Calculated properties

Fe5Pt4Pd [P4/mmm], (110) surface, 7.6 Å film | DFT-PBEsol | net spin moment: 1.70 μ_B/atom
Co₄Mo [No. 12] | DFT-r2SCAN | elastic Debye temperature θ_D: 422.1 K
Ti₃HfSe₈ [No. 164] | DFT (LDA) | DOS within ~0.4 eV of E_F: 0.336 states/eV per atom
ScY₂C [No. 15] | r2SCAN+SOC | DOS within ~0.4 eV of E_F: 1.000 states/eV per atom | energy of mixing ΔE_mix (reference states: Y₃C and Sc₃C, both in space group Immm): 33.96 meV atom⁻¹